Simulation summary

orthorhombic NiPtGe<sub>2</sub>(010) surface [Pmc2<sub>1</sub>, no. 26], t<sub>film</sub> = 6.1 Å by PBEsol (remark: doubtful: it includes the strain energy of another functional's geometry) => surface energy σ 2.0 J/m2